First-principles data

Q: What does HSE give for oxygen vacancy (V_O) close to the interface between amorphous La₂O₃ and amorphous SiO₂ (6.0 Å from interface 1 on the amorphous SiO₂ side) (remark: one site in one model; shallow levels aren't counted)?
A: The energetically favored charge state with the Fermi level at the top of the valence band of amorphous La₂O₃ is 2 e and the most stable charge state when E_F lies at the CBM of a-La₂O₃ is 0.00 e.